First-principles data

formula & system & theory & energy relative to the unstrained cell [meV/atom] & shear stress [GPa] \\
\hline
galena (lead(II) sulfide) & shear strain of +3% between the [110] and [001] directions & rev-vdW-DF2 & 1.544 & 0.605 \\